Calculated properties

Task: estimate the r²SCAN result for BaSrCa2In4 (No. 166).
Answer: interband ε2 (0.5 eV) 60, interband ε2 (0.75 eV) 23, interband ε2 (1 eV) 16, interband ε2 (1.25 eV) 18, interband ε2 (1.5 eV) 18 and interband ε2 (2 eV) 11

Q: What does r²SCAN give for Cu4Zn3Al (No. 139)?
A: The interband ε2 (3 eV) is 16 and the interband ε2 (5 eV) is 4.8.

Task: estimate the r²SCAN result for Ti2NbAu (No. 123).
Answer: interband ε2 (3 eV) 14 and interband ε2 (5 eV) 6.8

Task: estimate the r²SCAN result for Ca2Ag5Zn4 (No. 71).
Answer: interband ε2 (3 eV) 4.8 and interband ε2 (5 eV) 3.9

Task: estimate the r²SCAN result for Ni8Si (No. 139).
Answer: interband ε2 (0.5 eV) 83, interband ε2 (0.75 eV) 55, interband ε2 (1 eV) 40, interband ε2 (1.25 eV) 37, interband ε2 (1.5 eV) 30 and interband ε2 (2 eV) 21

Q: What does r²SCAN give for La2Mg3Cu2Al (No. 8)?
A: The interband ε2 (3 eV) is 8.0 and the interband ε2 (5 eV) is 6.2.

Task: estimate the r²SCAN result for Zr4NSe5 (No. 12).
Answer: interband ε2 (3 eV) 7.4 and interband ε2 (5 eV) 8.9

Task: estimate the r²SCAN result for La2Zn3In3 (No. 47).
Answer: interband ε2 (0.5 eV) 56, interband ε2 (0.75 eV) 56, interband ε2 (1 eV) 60, interband ε2 (1.25 eV) 54, interband ε2 (1.5 eV) 39 and interband ε2 (2 eV) 18

Q: What does r²SCAN give for Nb2PdPt (No. 65)?
A: The interband ε2 (0.5 eV) is 39, the interband ε2 (0.75 eV) is 35, the interband ε2 (1 eV) is 37, the interband ε2 (1.25 eV) is 44, the interband ε2 (1.5 eV) is 42 and the interband ε2 (2 eV) is 27.

Task: estimate the r²SCAN result for Ni3InGe2 (No. 191).
Answer: interband ε2 (0.5 eV) 42, interband ε2 (0.75 eV) 42, interband ε2 (1 eV) 33, interband ε2 (1.25 eV) 30, interband ε2 (1.5 eV) 29 and interband ε2 (2 eV) 15

Q: What does r²SCAN give for Mg2ZnSi2 (P-1)?
A: The interband ε2 (3 eV) is 32 and the interband ε2 (5 eV) is 6.1.

Q: What does r²SCAN give for TaRhAu (No. 44)?
A: The interband ε2 (3 eV) is 26 and the interband ε2 (5 eV) is 13.

Task: estimate the r²SCAN result for Y3GaO (No. 221).
Answer: interband ε2 (3 eV) 8.6 and interband ε2 (5 eV) 7.4

Q: What does r²SCAN give for ScMg4 (No. 139)?
A: The interband ε2 (0.5 eV) is 63, the interband ε2 (0.75 eV) is 46, the interband ε2 (1 eV) is 41, the interband ε2 (1.25 eV) is 39, the interband ε2 (1.5 eV) is 38 and the interband ε2 (2 eV) is 22.

Task: estimate the r²SCAN result for TiTa (P4/nmm).
Answer: interband ε2 (3 eV) 14 and interband ε2 (5 eV) 15

Task: estimate the r²SCAN result for MgAu2In (Fm-3m).
Answer: interband ε2 (3 eV) 4.4 and interband ε2 (5 eV) 3.0